DFT results

compound & system & functional & remark & distance from the film's outermost cations to the electrode's first plane [Å] & buckling of the electrode's first plane [Å] & Bader charge of the nearer half of the electrode [e/nm²] & mean Bader charge of the film's outermost O [e] & greatest height of the film's O beyond its outermost cations [Å] \\
\hline
a shorted capacitor of monoclinic (P21/c) Hf0.5Zr0.5O2 (001) between Pt(110) electrodes & 8 cation planes thick, ordered alloy, clamped to the polar phase's lattice, twofold axis a along the polar phase's long axis, fcc Pt strained to fit the film, abrupt single-domain model, at the narrower of its two interfaces & r²SCAN+rVV10 & not checked against measurements; the electrode is strained by up to 5.7%; an electrode reconstructed & 2.57 & 0.90 & -0.54 & -1.15 & 1.19 \\